crystal & system & theory & remark & density of states N(E) averaged over approximately EF ± 0.2 eV [states/eV per atom] & degree of spin polarisation around EF [%] & largest on-site spin moment [μ_B] \\
\hline
FePd2Cu & (100) film, about 8 Å thick ({110} on the underlying tetragonal axes), with Ni for the outermost Cu & HSE & doubtful: the cells may be in different spin or electronic states, so their differences needn't come from the stated change & 0.243 & -9.18 & 3.596 \\